Computed values

PBEsol predicts that MgCdInBi [#47] has a minimum optical phonon frequency ω_min at the Γ point (imaginary modes negative) of 12.31 cm⁻¹.

PBEsol gives BaZnGeSi₂ [#119] a minimum optical phonon frequency ω_min at the Γ point (imaginary modes negative) of 105.5 cm⁻¹, a phonon-limited basal-plane resistivity at 300 K of 23.08 micro-ohm cm, a phonon-induced electrical resistivity in the c direction at 300 K of 240.2 micro-ohm cm, an electron-phonon mass enhancement parameter λ of 0.666 and a mean free path of electrons at 300 K of 5.717 nm.

PBEsol predicts that CuAl₃As₂S₂ [#115] has a minimum optical phonon frequency ω_min at the Γ point (imaginary modes negative) of 68.41 cm⁻¹.

PBEsol predicts that KNaYScTe₄ [#10] has an atomic volume of 31.5 Å³ per atom.

r2SCAN gives MoW₃O₁₂ [#6] (+0.8% biaxial strain in the (001) plane) an energy difference ΔE with respect to the unstrained lattice of 1.602 meV per atom and an average in-plane stress (tensile positive) of 2.288 GPa.

mTASK predicts that AlBN₂ [#26] (-0.5% biaxial strain in the (001) plane) has a theoretical smallest valence-to-conduction band gap at the same k-point of 6.214 eV.

r2SCAN predicts that AlB2As2Sb [Imm2] has a DOS within ~0.2 eV of E_F of 0.085 states/eV per atom.

rMS-RPBEl gives Rh3NiGa2 [P-3m1] a DOS within ~0.2 eV of E_F of 0.500 states/eV per atom, a spin polarization near the Fermi level of -46.62 % and a largest atomic spin magnetic moment of 1.016 Bohr magnetons.

optB86b-vdW predicts that PbGe7 [P-4m2] has an atomic volume of 26.1 Å³ per atom.

HSE06 gives Al₄BSb₅ [#44] (remark: doubtful: it includes the strain energy of another functional's geometry) a ΔE_f of -0.08 eV atom⁻¹.

r2SCAN gives Co₆Zn₃SiGe₂ [#65] a ρ_calc of 8.896 g/cm3, an average nearest-neighbor distance of 2.401 Å, an a-axis lattice constant of 3.974 Å, a b-axis lattice constant of 11.95 Å, a cell length c of 5.688 Å and a mean interatomic distance between silicon and its 8 nearest neighbouring atoms of 2.372 Å.

HSEsol gives Cd₄S₃O [#8] a theoretical band-gap energy of 1.18 eV.